Computed values

Calculations on Ag2TeS2 (C2/m) with r2SCAN+rVV10 yield a ρλ of 41.4 10⁻¹⁶ Ω m², a (ρλ)_min (best transport axis) of 33.6 10⁻¹⁶ Ω m², a ρ × λ (worst-case axis) of 72.3 10⁻¹⁶ Ω m² and a spin polarization of the current (negative for minority spin) of 0.00 %.